DFT results

Within DFT (PBEsol), lanthanum yttriate [No. 156] is found to have an electron effective mass of 0.98 m0. Within HSE06+D3(BJ), Rb2CuSbCl6 [No. 164] is found to have a calculated min. direct gap of 3.484 eV. NbV3S8 [No. 12] was studied in DFT (PBEsol), where its electronic density of states near the Fermi level (within about 0.4 eV) equals 0.600 states/eV per atom, its spin polarization near the Fermi level equals 23.71 % and its maximum site-projected spin moment equals 0.959 μB. Within MACE-MPA-0 (machine-learned potential), MgIn2SiO6 [No. 87] is found to have a wavenumber of the lowest-lying optical phonon at the Brillouin zone centre (negative if imaginary) of -262.7 cm⁻¹.